Calculated properties

heavily selenium-doped InN (P63mc, 6.25% of the nitrogen replaced, 2.0×10²¹ dopant atoms/cm³), periodically repeated neutral dopants, lattice constants fixed at the undoped r2SCAN values, no SOC
functional: LAK on r2SCAN geometries
remark: not checked against measurements
Fermi level position with respect to the conduction band edge (E_F − E_c): 1.961 eV